Computed values

When an O atom (bonded to 2 In and 1 Ga; 2.89 Å from the defect) at an O vacancy (charge +2; the missing O was bonded to 2 In and 1 Zn; nearest metals In at 2.5 Å, Zn at 2.6 Å, In at 2.7 Å, Ga at 3.3 Å and Ga at 3.6 Å) in amorphous InGaZnO4 of low density (4.75 g/cm³) is calculated with LAK on r²SCAN geometries (remark: such values missed their lab check; a learned potential made the glass; the structure isn't a minimum in HSE06; includes a lasting rearrangement of the glass), the ¹⁷O NMR quadrupolar coupling parameter C_Q is 6.44 MHz.